Task: estimate the HSE06 hybrid DFT result for As$_2$In$_3$N (No. 156) ((10$\bar{1}$0) biaxial strain, ε = +2%).
Answer: volume 24.3 Å³ per atom

Task: estimate the HISS result for ordered Ba$_{0.5}$Sr$_{0.5}$Mg$_2$Ag$_3$ (No. 191).
Answer: calculated band gap 0.00 eV

Q: What does DFT (PBEsol) give for AsInTeZn (No. 160)?
A: The shear modulus (Hill average) is 24.56 GPa, the Young's modulus (Hill average) is 63.83 GPa, the elastic constant C11 is 92.57 GPa, the elastic constant C12 is 36.78 GPa and the elastic constant C13 is 30.54 GPa.

Q: What does r2SCAN meta-GGA give for Ga4P2AsSb (P3m1)?
A: The lattice constant a is 3.999 Å, the lattice constant c is 13.23 Å, the density is 4.872 g/cm³ and the mean distance to the nearest neighbour is 2.415 Å.

Task: estimate the CHGNet 0.3.0 (machine-learned potential) result for aluminium orthovanadate (No. 216) ((001) biaxial strain, ε = -1%).
Answer: volume 21.6 Å³ per atom

Q: What does DFT (PBEsol) give for Co$_3$InMg$_2$ (No. 65)?
A: The longitudinal speed of sound in a polycrystal is 5.419 km/s, the transverse speed of sound in a polycrystal is 3.018 km/s and the elastic Debye temperature is 418.2 K.

Q: What does r2SCAN meta-GGA give for CdO$_3$Zn$_2$ (No. 157)?
A: The lowest optical phonon at the zone centre (negative if imaginary) is 73.97 cm⁻¹, the mean lattice thermal conductivity at 300 K is 10.02 W/(m K), the lattice thermal conductivity across the c axis at 300 K is 10.23 W/(m K), the lattice thermal conductivity along the c axis at 300 K is 9.605 W/(m K) and the mean lattice thermal conductivity at 300 K with a single isotope of each element is 10.42 W/(m K).

Q: What does HSE06 hybrid DFT give for CdHgZn2Se4 (P-42m) (+3% shear strain between [110] and [001])?
A: The calculated smallest direct gap is 1.265 eV, the energy relative to the unstrained cell is 2.207 meV/atom and the shear stress is 0.906 GPa.

Task: estimate the DFT-LDA result for ordered Sn$_{0.5}$Ge$_{0.25}$Si$_{0.25}$ (No. 160) ((0001) biaxial strain, ε = -1.5%).
Answer: energy relative to the unstrained cell 5.414 meV/atom and mean in-plane stress, positive in tension -2.138 GPa

Task: estimate the HSE06+D3(BJ) result for S$_3$SeSnTi (No. 6).
Answer: formation energy -0.96 eV per atom

Task: estimate the r2SCAN meta-GGA result for anatase-type NOTa ((001) biaxial strain, ε = -1.5%).
Answer: lowest optical phonon at the zone centre (negative if imaginary) 110.0 cm⁻¹, mean electronic relative permittivity 6.647 and long-wavelength refractive index (mean over directions) 2.578

Q: What does r2SCAN meta-GGA give for CoCu$_2$In$_2$Ni$_3$ (No. 69)?
A: The net magnetic moment is 0.19 μB per atom.

Q: What does HISS give for Pb4SnS4Se (R-3m) (remark: doubtful)?
A: The hole mass (harmonic mean over directions) is 0.122 m_e.

Q: What does r2SCAN+D3(BJ)-ATM give for ordered Mg$_{0.5}$Cd$_{0.5}$S$_{0.25}$Te$_{0.75}$ (No. 8)?
A: The calculated band gap is 1.74 eV.

Task: estimate the PET-OMAD-S (machine-learned potential) result for Mo$_5$Nb$_2$Ti (No. 139) (remark: without LO-TO splitting).
Answer: highest zone-center phonon frequency 278 cm⁻¹

Task: estimate the rSCAN result for Na2CuSiS2Se2 (Fmm2).
Answer: density of states within about 0.2 eV of the Fermi level 0.684 states/eV per atom